DFT results

We ran HSE06 hybrid DFT on Cs<sub>3</sub>Ag<sub>2</sub>Cl<sub>2</sub>Br<sub>3</sub> [I4/mmm] and found that its formation energy is -1.44 eV/atom.
When Pb<sub>3</sub>Sn<sub>2</sub>Se<sub>5</sub> (lead tin selenide) [R-3m] is calculated with HISS, the calculated bandgap energy is 0.36 eV.
When LaY<sub>3</sub>Sb<sub>2</sub>Se<sub>2</sub> [Pm] is calculated with r2SCAN meta-GGA, the lowest Γ-point phonon frequency excluding acoustic modes (imaginary reported as negative) is 67.23 cm⁻¹.
When CdBe<sub>4</sub>SSe<sub>4</sub> [I-4m2] is calculated with DFT (PBEsol) (remark: without LO-TO splitting), the highest optical phonon frequency at Γ is 586 cm⁻¹.
We ran r2SCAN meta-GGA on ordered RbAuSe<sub>0.5</sub>S<sub>0.5</sub> [Amm2] and found that its density is 5.917 g/cm3, its mean distance to the closest neighbouring atom is 2.707 angstrom and its mean nearest-neighbour (NN) distance of selenium for a coordination number of 2 is 2.437 angstrom.
We ran SevenNet-l3i5 (machine-learned potential) on ZnGeN<sub>2</sub> [R-3m] (+1% biaxial strain in the (10-10) plane) and found that its energy difference ΔE with respect to the unstrained lattice is 1.091 meV atom⁻¹ and its mean biaxial stress (tension positive) is 0.100 GPa.
We ran HSE12s+SOC on intermetallic Co<sub>4</sub>PtAl<sub>5</sub> [P4/mmm] (+1.12% shear strain between [110] and [001]) and found that its calculated bandgap energy is 0.00 eV.
When Ti2VC3 [P4/mmm] is calculated with DFT (PBEsol), the formation energy is -0.79 eV/atom.